DFT results

Within r2SCAN+rVV10, Ti$_3$SiC$_2$(0001) [P6$_3$/mmc]/CoSi$_2$(110) [Fm$\bar{3}$m], lattice match 3 is found to have a W$_{sep}$ of 4.59 J/m^2, a shortest distance across the interface of 2.40 Å and a contact potential difference Φ(film) − Φ(substrate) of -0.226 eV.

Within r2SCAN+rVV10, CoPt(101) [P4/mmm]/La$_2$Si$_2$O$_7$(001) [P2$_1$/c] is found to have a shortest distance across the interface of 1.95 Å and an interface dipole potential of 1.58 eV.

Within r2SCAN+rVV10, Ag$_2$SO$_4$(001) [Fddd]/Mg$_3$Nb$_6$O$_{11}$(0001) [P$\bar{3}$m1] is found to have a W$_{sep}$ of 1.78 J/m^2, a shortest distance across the interface of 1.94 Å and an interface dipole potential of 2.78 eV.

Within r2SCAN+rVV10, Cmcm FeAl6(100) on I4/mmm Ba2SnO4(001) is found to have a shortest distance across the interface of 1.87 Å and an interface dipole potential of 3.32 eV.

the β-AlGaO$_3$/β-Al$_{0.75}$In$_{0.25}$GaO$_3$ heterojunction, ($\bar{2}$01) orientation, at the in-plane lattice constant of β-AlGaO$_3$ was studied in a dielectric-dependent hybrid + SOC (remark: this method failed a lab check: barrier for holes), where its barrier height for holes going from the first layer to the second layer equals -0.315 eV.

I-42d AgAlTe2(101) on P-3m1 BaMg2P2(0001) was studied in r2SCAN+rVV10, where its W$_{sep}$ equals 0.662 J/m^2, its shortest distance across the interface equals 2.44 Å and its interface dipole potential equals 1.04 eV.

Within r2SCAN+rVV10, Ba$_3$Nb$_2$O$_8$(01$\bar{1}$5) [R$\bar{3}$m]/AlSb(110) [F$\bar{4}$3m] is found to have a W$_{sep}$ of 0.968 J/m^2, a shortest distance across the interface of 1.78 Å and an interface dipole potential of -1.27 eV.

GaAs(110) [F$\bar{4}$3m] on CaTa$_4$O$_{11}$(11$\bar{2}$0) [P6$_3$22] was studied in r2SCAN+rVV10 with HSE06 band edges, where its barrier height for holes going from the film to the substrate equals 3.42 eV and its barrier height for electrons going from the substrate to the film equals -0.227 eV.

C(110) [Fd$\bar{3}$m]/BaB$_2$O$_4$(11$\bar{2}$0) [R3c] was studied in r2SCAN+rVV10, where its shortest distance across the interface equals 1.39 Å.

HfSi/Si(001) was studied in r2SCAN with HSE06 band edges (remark: this method failed a lab check: a barrier's change on adding atoms), where its Schottky barrier to the conduction band equals 0.419 eV and its Schottky barrier to the valence band equals 0.700 eV. When HfSi on Si is measured, the Schottky barrier for electrons is 0.53 eV (n-type Si).

LaCuOS(101) [P4/nmm] on Mg$_2$Sn(111) [Fm$\bar{3}$m] was studied in r2SCAN+rVV10 with HSE06 band edges, where its barrier height for holes going from the film to the substrate equals -1.74 eV and its barrier height for electrons going from the substrate to the film equals 1.08 eV.

Within r2SCAN+rVV10, Au(111) [Fm$\bar{3}$m]/MnPS$_3$(001) [C2/m] is found to have a shortest distance across the interface of 2.87 Å and an interface dipole potential of 0.806 eV.

Fd-3m YRh2(111) on Fm-3m Au(111), fit 2 was studied in r2SCAN+rVV10, where its W$_{sep}$ equals 3.24 J/m^2, its shortest distance across the interface equals 2.73 Å and its contact potential difference Φ(film) − Φ(substrate) equals -1.60 eV.

a GaS/PtO$_2$ heterobilayer was studied in r2SCAN+rVV10, where its E$_{bind}$ equals 15.0 meV/Å^2, its interlayer separation equals 3.06 Å and its interface dipole energy equals -0.103 eV.

NaAlF$_4$(010) [Cmcm]/SrO(100) [Fm$\bar{3}$m] was studied in r2SCAN+rVV10, where its W$_{sep}$ equals 0.709 J/m^2, its shortest distance across the interface equals 2.40 Å and its interface dipole potential equals 0.0415 eV.

Within r2SCAN+rVV10, Mo$_2$N(001) [I4$_1$/amd]/AuSn$_4$(010) [Ccce] is found to have a W$_{sep}$ of 1.74 J/m^2, a shortest distance across the interface of 2.81 Å and a contact potential difference Φ(film) − Φ(substrate) of -0.563 eV.

Within r2SCAN+rVV10, MoSi$_2$(110) [I4/mmm]/NaYS$_2$(0001) [R$\bar{3}$m] (remark: this method failed a lab check: work of separation) is found to have a W$_{sep}$ of 0.384 J/m^2.

InP(110) [F$\bar{4}$3m]/BN(0001) [P6$_3$/mmc] was studied in r2SCAN+rVV10, where its W$_{sep}$ equals 0.248 J/m^2, its shortest distance across the interface equals 3.40 Å and its interface dipole potential equals 0.287 eV.

Within r2SCAN+rVV10 with HSE06 band edges, Th$_3$N$_4$(0001) [R$\bar{3}$m] on Ge(111) [Fd$\bar{3}$m] is found to have a barrier height for holes going from the film to the substrate of -1.22 eV and a barrier height for electrons going from the substrate to the film of 0.339 eV.

Within r2SCAN+rVV10 with HSE06 band edges, OsAs$_2$(010) [Pnnm] on ZnCN$_2$(110) [I$\bar{4}$2d], lattice match 2 is found to have a barrier height for holes going from the film to the substrate of 0.999 eV and a barrier height for electrons going from the substrate to the film of -2.67 eV.

MoP(10$\bar{1}$1) [P$\bar{6}$m2]/AgCd$_2$GaS$_4$(010) [Pmn2$_1$] was studied in r2SCAN+rVV10, where its shortest distance across the interface equals 2.48 Å and its interface dipole potential equals -0.896 eV.

ScS(100) [Fm$\bar{3}$m]/HfC(100) [Fm$\bar{3}$m] was studied in r2SCAN+rVV10, where its W$_{sep}$ equals 1.09 J/m^2, its shortest distance across the interface equals 2.21 Å and its contact potential difference Φ(film) − Φ(substrate) equals -1.15 eV.

Fe$_3$Al(100) [Fm$\bar{3}$m]/BiS$_2$(10$\bar{1}$) [C2/m] was studied in r2SCAN+rVV10, where its shortest distance across the interface equals 2.21 Å.

SrCa$_2$O$_3$ in No. 164 was studied in r2SCAN, where its cell volume per atom equals 14.9 A^3/atom.

Within r2SCAN+rVV10, NiSb(10$\bar{1}$0) [P6$_3$/mmc]/SrN$_2$O$_6$(100) [Pa$\bar{3}$] (remark: this method failed a lab check: work of separation) is found to have a W$_{sep}$ of 0.172 J/m^2.

Within r2SCAN+rVV10, Na(100) [Im$\bar{3}$m]/TiAl(001) [P4/mmm] is found to have a W$_{sep}$ of 1.34 J/m^2, a shortest distance across the interface of 3.13 Å and a contact potential difference Φ(film) − Φ(substrate) of -2.02 eV.

Within r2SCAN+rVV10, Pt(100) [Fm$\bar{3}$m]/TaP(103) [I4$_1$md], lattice match 2 is found to have a W$_{sep}$ of 4.17 J/m^2, a shortest distance across the interface of 2.24 Å and a contact potential difference Φ(film) − Φ(substrate) of 0.874 eV.

the GaAsSb (25% Sb)/In$_{0.5625}$Al$_{0.25}$Ga$_{0.1875}$As$_{0.9375}$Sb$_{0.0625}$ heterojunction, (001) orientation, at the in-plane lattice constant of AlAs$_{0.875}$Sb$_{0.125}$ was studied in HSE06 + SOC, where its barrier height for electrons going from the first layer to the second layer equals -0.163 eV, its barrier height for holes going from the first layer to the second layer equals 0.206 eV, its calculated band gap of the first layer equals 0.887 eV and its calculated band gap of the second layer equals 0.930 eV.

PdSi/InGaAs$_2$(110) was studied in r2SCAN, where its interfacial energy equals 0.671 J/m^2.

LaSe(100) [Fm$\bar{3}$m]/TiC(100) [Fm$\bar{3}$m] was studied in r2SCAN+rVV10, where its W$_{sep}$ equals 1.43 J/m^2, its shortest distance across the interface equals 2.75 Å and its contact potential difference Φ(film) − Φ(substrate) equals -2.28 eV.

Within r2SCAN+rVV10 with HSE06 band edges, R3m InGaZnO4(11-20) on Pnnm RuSb2(010) is found to have a barrier height for holes going from the film to the substrate of -1.87 eV and a barrier height for electrons going from the substrate to the film of 0.597 eV.

Within r2SCAN+rVV10, InSe(0001) [R3m]/NaLuS$_2$(0001) [R$\bar{3}$m] is found to have a W$_{sep}$ of 0.302 J/m^2, a shortest distance across the interface of 3.16 Å and an interface dipole potential of 0.899 eV.